Simulation summary

According to transition-state theory on ωB97M-V//r2SCAN+rVV10, the reaction C4H11O3Si* + H* → Si(nBu)(OH)3 at a full inhibitor layer of butyltrihydroxysilane (bound by Si(nBu)(OH)3 + OH* → SiC4H11O3* + H2O; 3.6 per nm²) on amorphous Al2O3 film surface with an areal OH density of 7.2/nm² (supercell area of 1.11 nm²) (remark: r2SCAN+rVV10 missed its lab check on layers' densities and losses; one patch of a glass that a learned potential made; the slab has a lower form; with estimated vibrations) has an Arrhenius activation energy E_a,f of the forward step, T = 250 °C of 0.89 eV, a base-10 logarithm of the forward rate constant in s⁻¹ at 250 °C of 4.4, a log10 k_r (reverse reaction, k_r in s⁻¹) at 250 °C of 11.4, an E_a for desorption of the gaseous product (Arrhenius, 250 °C) of 1.92 eV and a log10 of the desorption rate constant of the gaseous product in s⁻¹ at 250 °C of 1.2.